When an O atom (bonded to 1 In and 3 Ga; 2.92 Å from the defect) at an O vacancy holding one H (charge +1; as H on metal; the missing O was bonded to 3 Ga; nearest metals Ga at 2.0 Å, Ga at 2.1 Å, Ga at 2.2 Å, In at 3.5 Å and In at 3.7 Å) in amorphous In-Ga oxide (In:Ga = 1:5) is calculated with r2SCAN (remark: such values missed their lab check; a learned potential made the glass; the sign means little, as η is near 1), the ¹⁷O C_Q is -2.56 MHz and the EFG asymmetry parameter η is 0.96.

We ran LAK on r2SCAN geometries on an O atom (bonded to 2 In and 2 Zn; 3.58 Å from the defect) at an O vacancy (charge +2; the missing O was bonded to 1 In and 3 Zn; nearest metals Zn at 1.8 Å, In at 2.5 Å, Zn at 2.5 Å, Zn at 2.6 Å and In at 3.3 Å) in amorphous oxide of In and Zn in the atomic ratio 1:2 (remark: such values missed their lab check; a learned potential made the glass; includes a lasting rearrangement of the glass) and found that its ¹⁷O C_Q is 2.80 MHz.

When an O atom (bonded to 3 Ga; 2.89 Å from the defect) at an O vacancy holding one H (charge +1; as H on metal; the missing O was bonded to 2 Ga and 1 Zn; nearest metals Ga at 1.8 Å, Zn at 2.0 Å, Ga at 2.8 Å, Ga at 3.5 Å and Ga at 3.6 Å) in amorphous oxide of Ga and Zn in the atomic ratio 1:1 is calculated with r2SCAN (remark: such values missed their lab check; a learned potential made the glass), the ¹⁷O C_Q is 5.28 MHz and the EFG asymmetry parameter η is 0.05.

We ran LAK on r2SCAN geometries on an O atom (bonded to 3 In and 1 Zn at 1.95 to 2.28 Å) in amorphous oxide with a metal composition of In:Ga:Zn = 3:1:1 (undefected host, quenched structure no. 6) (remark: such values missed their lab check; a learned potential made the glass) and found that its ¹⁷O C_Q is 2.24 MHz.

When an O atom (bonded to 4 In; 3.17 Å from the defect) at interstitial H (charge -1; as a hydroxyl; nearest metals In at 2.3 Å, In at 2.4 Å, In at 2.7 Å, In at 2.9 Å and In at 2.9 Å) in amorphous oxide of In and Ga in the atomic ratio 3:1 is calculated with HSE06 on r2SCAN geometries (remark: such values missed their lab check; a learned potential made the glass; metals trap two of the electrons, and in HSE06 such forms are almost never as stable as charge +1), the ¹⁷O C_Q is 1.89 MHz.

We ran LAK on r2SCAN geometries on an O atom (bonded to 3 In and 1 Zn at 1.95 to 2.19 Å) in amorphous oxide of In and Zn in the atomic ratio 5:1 (undefected host, quenched structure no. 5) (remark: such values missed their lab check; a learned potential made the glass) and found that its ¹⁷O C_Q is -0.82 MHz.

We ran LAK on r2SCAN geometries on an O atom (bonded to 3 In; 3.83 Å from the defect) at an O vacancy (charge +2; the missing O was bonded to 3 In; nearest metals In at 2.3 Å, In at 2.4 Å, In at 2.8 Å, In at 3.6 Å and In at 3.6 Å) in amorphous oxide with a metal composition of In:Ga:Zn = 4:1:1 (remark: such values missed their lab check; a learned potential made the glass; includes a lasting rearrangement of the glass) and found that its ¹⁷O C_Q is 5.36 MHz.

We ran LAK on r2SCAN geometries on an O atom (bonded to 1 In, 1 Ga and 1 Zn at 1.84 to 2.05 Å) in amorphous oxide with a metal composition of In:Ga:Zn = 3:2:1 (undefected host, quenched structure no. 5) (remark: such values missed their lab check; a learned potential made the glass) and found that its ¹⁷O C_Q is 5.01 MHz.